crystal	case	method	remark	piezoelectric tensor component e33 [C m⁻²]	piezoelectric tensor component e31 [C m⁻²]	piezoelectric tensor component e15 [C m⁻²]	effective piezoelectric stress coefficient e31,f of a clamped film [C m⁻²]
wurtzite AlN alloyed with Ca and Zr at 8.33% and 8.33% of the cation sites, respectively	zero stress, one Al40Ca4Zr4N48 special quasirandom structure (SQS), single-domain	HSE06 hybrid DFT	not checked against measurements	1.75	-0.64	-0.35	-1.36